First-principles data

Task: estimate the r2SCAN meta-GGA result for orthorhombic perovskite NbKO3.
Answer: average electron effective mass 0.53 m_0

Q: What does MGGAC give for Sc3InS6 (R3)?
A: The average electron effective mass is 0.80 m_0.

Q: What does mBJ give for ordered MgSi0.5Ge0.5O3 (Amm2) (2 + 2 superlattice)?
A: The average electron effective mass is 0.47 m_0.

Q: What does r2SCAN meta-GGA give for ordered Hf0.5Zr0.5O2 (Pm) (1 + 1 superlattice) (remark: doubtful)?
A: The average electron effective mass is 1.19 m_0.

Q: What does SOGGA give for CdScCsS3 (Cmcm) (remark: doubtful)?
A: The average electron effective mass is 1.49 m_0.

Q: What does DFT (PBEsol) give for tetragonal MoSrO4?
A: The average electron effective mass is 2.27 m_0.

Task: estimate the r2SCAN meta-GGA result for CsSbTe2 (R3m).
Answer: average electron effective mass 0.16 m_0

Task: estimate the r2SCAN meta-GGA result for Li2SrO2 (I41/amd).
Answer: average electron effective mass 0.47 m_0

Task: estimate the SCAN+rVV10 result for InP (P42/mnm).
Answer: average electron effective mass 0.08 m_0
Experimentally, InP (cubic, F-43m) has an electron mass of 0.0795 m_e (Gamma valley, low temperature).

Q: What does HSE06 hybrid DFT give for ordered InBr0.5Cl0.5 (Pmmm) (3 + 3 superlattice) (remark: doubtful: the result may have an error that comes from the set-up or the analysis)?
A: The average electron effective mass is 0.30 m_0.

Q: What does r2SCAN meta-GGA give for SnRhS (P21/c) (remark: doubtful: the gap is so narrow that the bands may be inverted)?
A: The average electron effective mass is 2.79 m_0.

Task: estimate the DFT (PBEsol) result for M-NbYO4 (remark: doubtful).
Answer: average electron effective mass 1.33 m_0

Task: estimate the DFT (PBEsol) result for AuLaO2 (P63/mmc).
Answer: average electron effective mass 0.47 m_0

Task: estimate the r2SCAN+D3(BJ) result for KCsCAs2 (Cm) (1 + 1 superlattice) (remark: doubtful).
Answer: average electron effective mass 0.91 m_0

Q: What does DFT (PBEsol) give for InAl2GaP2Sb2 (P1) (remark: doubtful)?
A: The average electron effective mass is 0.18 m_0.

Q: What does HSE06+D3(BJ) give for NbSe2H (R3m)?
A: The average electron effective mass is 0.50 m_0.

Q: What does r2SCAN meta-GGA give for BiPbSnSbO4Cl2 (Amm2) (1 + 1 superlattice)?
A: The average electron effective mass is 0.44 m_0.

Q: What does DFT (PBEsol) give for YBiIn2O6 (P-3m1) (1 + 1 superlattice)?
A: The average electron effective mass is 0.45 m_0.

Task: estimate the DFT-LDA result for chalcopyrite MgSiSb2.
Answer: average electron effective mass 0.08 m_0

Q: What does DFT (PBEsol) give for HfRb2F4Br2 (C2/m)?
A: The average electron effective mass is 2.16 m_0.

Task: estimate the r2SCAN-L result for GeSeS (Pc) (1 + 1 superlattice).
Answer: average electron effective mass 0.82 m_0

Q: What does r2SCAN meta-GGA give for ordered AlGaSe1.5S0.5Te (Cm) (1 + 1 superlattice)?
A: The average electron effective mass is 0.35 m_0.

Q: What does HSE06 hybrid DFT give for ordered Cs0.5Rb0.5Mg0.5Cd0.5Sb (Pm) (2 + 2 superlattice)?
A: The average electron effective mass is 0.23 m_0.

Q: What does r2SCAN+D3(BJ) give for ordered AgAl0.5Ga0.5O2 (P-3m1) (3 + 3 superlattice)?
A: The average electron effective mass is 0.61 m_0.

Task: estimate the SCAN result for Y4C2SeS (R3m) (1 + 1 superlattice).
Answer: average electron effective mass 0.29 m_0

Task: estimate the PBEsol+D3(BJ) result for MgCaPN3 (Cm) (1 + 1 superlattice).
Answer: average electron effective mass 0.40 m_0

Q: What does r2SCAN meta-GGA give for CsRbBr2Cl4 (R-3m) (2 + 2 superlattice)?
A: The average electron effective mass is 1.24 m_0.

Q: What does r2SCAN meta-GGA give for ScInNb2O8 (P21) (2 + 2 superlattice) (remark: doubtful)?
A: The average electron effective mass is 1.58 m_0.

Task: estimate the DFT-LDA result for Al2ScLaO6 (P4/mmm) (1 + 1 superlattice).
Answer: average electron effective mass 0.75 m_0

Q: What does r2SCAN meta-GGA give for Na2SiO3 (Cmc21)?
A: The average electron effective mass is 0.48 m_0.

Task: estimate the r2SCAN meta-GGA result for Mg2BeSSe2 (Imm2) (remark: doubtful).
Answer: average electron effective mass 0.44 m_0

Q: What does DFT-LDA give for VBi2SbO8 (I-4) (1 + 1 superlattice)?
A: The average electron effective mass is 2.66 m_0.